Calculated properties

We ran optB88-vdW//r2SCAN+rVV10 on the reaction C5H4N* + H2 → pyridine + H* at a full inhibitor layer of pyridine (bound by pyridine → C5H4N* + ½ H2; 4.5 per nm²) on bare TiN(100) (1.78 nm² cell) (remark: r2SCAN+rVV10 missed its lab check on layers' densities and losses) and found that its activation barrier (from the adsorbed state) is 0.68 eV, its transition-state energy (relative to the separated reactants) is 0.54 eV, its reaction energy (from the separated reactants to the adsorbed products) is -0.42 eV, its reaction energy (from the separated reactants to the separated products) is 0.88 eV and its desorption energy of the gaseous product is 1.30 eV.